Computed values

Compound & Symmetry & Method & Result \\
\hline
InAl3As2P2 & Pmm2 & MS2 & computed energy band gap 1.54 eV \\
BaReF6 & R-3m & r2SCAN & computed widest gap in the density of states around E$_F$ 2.611 eV; computed E$_{gap}$ (HOMO-LUMO) 2.611 eV \\